{"formula": "fcc Rh Σ3(111)[1-10] symmetric tilt GB (coherent twin) with N solute", "case": "solute coverage 1.33 atoms/nm²", "xc": "RPBE", "remark": "the same calculation in r2SCAN missed its lab check; the solute's site lies off the boundary plane", "segregation energy at the most stable site, relative to the most stable site in bulk Rh (negative = bound) [eV]": 0.00}